Simulation summary

Within LC-ωPBE-D3(BJ)/SMD//B3LYP-D4 with no outer waters and a literature proton hydration energy, the aqueous half-reaction [Cu(H3SiO4)2(H2O)4] + e⁻ ⇌ [Cu(H3SiO4)2]⁻ + 4 H2O (ligand, in any protonation state: silicate) (remark: the same calculation in ωB97M-V/SMD missed its lab check; the method's mean absolute error on like measurements is 0.44 V) is found to have a standard reduction potential vs SHE of 0.80 V. the aqueous half-reaction [WO3F(OH)]²⁻ + H2O + e⁻ ⇌ [WO2F(OH)3]³⁻ was studied in ωB97M-V/SMD//B3LYP-D4 with 12 explicit outer waters (remark: the method's mean absolute error on like measurements is 0.19 V), where its standard reduction potential vs SHE equals -1.54 V. Within ωB97M-V/SMD//B3LYP-D4 with no outer waters, the aqueous half-reaction [GeCl(OH)4]⁻ + 2 H⁺ + 2 e⁻ ⇌ [GeCl(OH)2]⁻ + 2 H2O (remark: this method missed its lab check; the method's mean absolute error on like measurements is 0.49 V) is found to have a standard reduction potential vs SHE of -0.12 V. Within LC-ωPBE-D3(BJ)/SMD//B3LYP-D4 with no outer waters and a literature proton hydration energy, [Ce(C10H12N2O8)(H2O)2](aq) + e⁻ ⇌ [Ce(C10H12N2O8)(H2O)2]⁻(aq) (ligand, in any protonation state: ethylenediaminetetraacetate) (remark: the same calculation in ωB97M-V/SMD missed its lab check; the method's mean absolute error on like measurements is 0.44 V) is found to have a standard reduction potential vs SHE of 1.44 V.